GGA-PBEsol gives F substituting for O in CaLa2O4 [Fd-3m] (1 in 16) a total spin moment ms of the cell of 1 μB and a maximum atom-resolved spin moment of 0.089 μB. r2SCAN meta-GGA gives a silver dopant on an indium site in thortveitite-type indium pyrosilicate (1 in every 6 substituted) a total spin moment ms of the cell of 2 μB and a maximum atom-resolved spin moment of 0.804 μB. PBEsol+D3(BJ) predicts that In₂Ga₃BAs₆ [Pm, #6] has a calculated energy band gap of 0.00 eV. r2SCAN meta-GGA predicts that a (001) film of LiCaAs (about 8 Å thick, with Ba for the outermost Ca) has a conduction band minimum below the vacuum level of 1.15 eV.